{"formula": "FeAu2AlO4", "sg": "C2/m", "xc": "r2SCAN+U", "mean atomic volume [Å³/atom]": 11.8}
{"formula": "SbSiSe₃", "sg": "P2₁/c", "xc": "Meep, on r2SCAN with the gap of HSE06", "polarization extinction ratio (PER) of the wire grid at 365 nm [dB]": 40.2, "WGP transmittance at 365 nm [%]": 57}